{"compound": "α-quartz SiO2", "space_group": "P3_221", "system": "complex formed by N on the O site and Sn on the Si site (NO–SnSi), charge 0, spin 1/2, about C1 symmetry, nucleus: O with 2 Si at 1.61 Å, 3.01 Å from the atom with the most spin", "method": "r2SCAN on HSE06 geometries", "eQV_zz/h at the ¹⁷O nucleus [MHz]": -5.33, "spin-up minus spin-down electron count in the atom's Voronoi cell [electrons]": 0.006}
{"compound": "HfSiO4", "space_group": "I41/amd", "system": "vacancy of Si, charge -1, spin 1/2, about C1 symmetry, nucleus: O with 2 Hf at 1.95 to 1.96 Å, 2.49 Å from the atom with the most spin", "method": "DFT-HSE06", "remark": "the sign means little, as η is near 1", "eQV_zz/h at the ¹⁷O nucleus [MHz]": -0.78, "asymmetry parameter η": 1}
{"compound": "baddeleyite-type HfO2", "system": "complex formed by a Hf vacancy and an O vacancy (VHf–VO), charge -3, spin 1/2, on the O site with 3 Hf at a mean 2.08 Å, about C1 symmetry, nucleus: O with 4 Hf at 2.10 to 2.27 Å, 2.1 Å from the atom with the most spin", "method": "DD-PBE0 on HSE06 geometries", "remark": "the sign means little, as η is near 1", "eQV_zz/h at the ¹⁷O nucleus [MHz]": -0.85}
{"compound": "beta-Ga2O3", "space_group": "C2/m", "system": "Co on Ga's site, charge -1, spin 3/2, on the Ga site with 6 O at a mean 2.00 Å, about Cs symmetry, nucleus: O with 2 Ga at 1.80 to 1.89 Å and 1 Co at 2.05 Å, 2.05 Å from the atom with the most spin, mean of 2 alike", "method": "r2SCAN on HSE06 geometries", "remark": "the sign means little, as η is near 1", "eQV_zz/h at the ¹⁷O nucleus [MHz]": -4.20}